Q: What does rev-vdW-DF2 give for CeCuAl in P-62m (remark: doubtful: it includes the strain energy of another functional's geometry)?
A: The enthalpy of formation is -0.31 eV atom⁻¹.

Task: estimate the DFT-r2SCAN result for MgCd3HgO5 in Cm.
Answer: enthalpy of formation -1.36 eV atom⁻¹

Task: estimate the DFT (LDA) result for Zr2I5Br in Amm2 (remark: doubtful: it includes the strain energy of another functional's geometry).
Answer: enthalpy of formation -1.41 eV atom⁻¹

Q: What does DFT-HSE06 give for TaV2Ru in F-43m (remark: doubtful: it includes the strain energy of another functional's geometry)?
A: The enthalpy of formation is -0.34 eV atom⁻¹.

Q: What does r2SCAN+D3(BJ) give for LiH3O2 in C2/m?
A: The enthalpy of formation is -1.41 eV atom⁻¹.
When it is measured, the formation enthalpy is -188.77 kcal/mol (single crystal, 298 K).

Task: estimate the MS1 result for NbPd3Au5 in Imm2 (remark: doubtful: it includes the strain energy of another functional's geometry).
Answer: enthalpy of formation -0.20 eV atom⁻¹

Task: estimate the PET-OMat-S (machine-learned potential) result for EuMg2SiGe in Cmcm.
Answer: enthalpy of formation -0.43 eV atom⁻¹

Q: What does MS-B86bl give for MgCd2Hg2Te5 in Imm2 (remark: doubtful: it includes the strain energy of another functional's geometry)?
A: The enthalpy of formation is -0.45 eV atom⁻¹.

Q: What does DFT-PBEsol give for MgZn2CdO4 in Pmmm?
A: The enthalpy of formation is -1.61 eV atom⁻¹.

Q: What does HSE06+D3(BJ) give for a sheet of NbMo2Se6 in Cm (1 layer) (remark: doubtful: it includes the strain energy of another functional's geometry)?
A: The enthalpy of formation is -0.63 eV atom⁻¹.

Q: What does MS0 give for Tl5AgO2S in P4/mmm?
A: The enthalpy of formation is -0.20 eV atom⁻¹.

Q: What does PET-OMat-S (machine-learned potential) give for RuCuAl in F-43m?
A: The enthalpy of formation is 0.22 eV atom⁻¹.

Task: estimate the SevenNet-0 (machine-learned potential) result for SrCa2Te3 in Immm.
Answer: enthalpy of formation -1.69 eV atom⁻¹

Task: estimate the DFT-r2SCAN result for Mn3Co in Fm-3m.
Answer: enthalpy of formation 0.06 eV atom⁻¹

Q: What does DFT-r2SCAN give for Cu3HgCo4S8 in R-3m?
A: The enthalpy of formation is -0.36 eV atom⁻¹.

Task: estimate the DFT-PBEsol result for Ca2BeN2 in I4/mmm.
Answer: enthalpy of formation -1.07 eV atom⁻¹

Task: estimate the DFT-HSE06 result for Sc3Pd2In3 in P-62m (remark: doubtful: it includes the strain energy of another functional's geometry).
Answer: enthalpy of formation -0.83 eV atom⁻¹

Task: estimate the optB88-vdW result for Ti2W in I4/mmm (remark: doubtful: it includes the strain energy of another functional's geometry).
Answer: enthalpy of formation 0.04 eV atom⁻¹

Task: estimate the DFT-HSE06 result for Rb5H3Cl2 in C2/m.
Answer: enthalpy of formation -0.92 eV atom⁻¹

Q: What does TM give for Mo2O3 in R-3c (remark: doubtful: it includes the strain energy of another functional's geometry)?
A: The enthalpy of formation is -1.77 eV atom⁻¹.

Q: What does r2SCAN-L give for PdPtGe in I-4m2 (remark: doubtful: it includes the strain energy of another functional's geometry)?
A: The enthalpy of formation is -0.39 eV atom⁻¹.

Task: estimate the DFT-HSE06 result for Sc7Co2Se2 in Imm2 (remark: doubtful: it includes the strain energy of another functional's geometry).
Answer: enthalpy of formation -0.75 eV atom⁻¹

Task: estimate the DFT-r2SCAN result for Hf2Zr3C5 in C2/m.
Answer: enthalpy of formation -1.09 eV atom⁻¹

Q: What does rev-vdW-DF2 give for PdTa2S4Se2 in C2/m?
A: The enthalpy of formation is -0.90 eV atom⁻¹.